Computed values

compound & space group & method & result \\
\hline
MnCo3 & P4/mmm & PET-OMat-S (machine-learned potential) & volume 11.4 Å³ per atom \\
AgCuSn2 & Pmma & DFT-PBE & formation energy from the elements 0.04 eV/atom \\